Computed values

PBEsol ΔSCF on HSE06 geometries predicts that a Hf atom (bonded to 1 H at 1.99 Å and 7 O at 2.07 to 2.39 Å; bonded to the added H; 4.2 Å into the monoclinic HfO2 from the interface) at interstitial H (charge -1; 4.5 Å into the monoclinic HfO2 from the interface) in a stack of monoclinic HfO2(001) on amorphous SiO2 (remark: atoms' shifts narrowly missed their lab check; one small model of the interface; the frozen core made Hf's shifts 21% too large in test molecules) has a core-level Hf 4f binding-energy shift (relative to the same atom without the defect) of -0.47 eV, an initial-state part of the Hf 4f shift (relative to the same atom without the defect) of -0.35 eV and a final-state (screening) part of the Hf 4f shift (relative to the same atom without the defect) of -0.12 eV.
HSE06 ΔSCF predicts that a Hf atom (bonded to 5 O at 1.94 to 2.12 Å; 2.4 Å from the defect's centre; 1.2 Å into the amorphous HfO2 from the interface) at an O vacancy (charge +2; 1.8 Å into the amorphous HfO2 from the interface) in a stack of HfO2 on InGaZnO4 (both amorphous) (remark: atoms' shifts narrowly missed their lab check; one small model of the interface; the frozen core made Hf's shifts 21% too large in test molecules) has a core-level Hf 4f binding-energy shift (relative to the mean line inside the amorphous HfO2 without the defect) of 0.67 eV.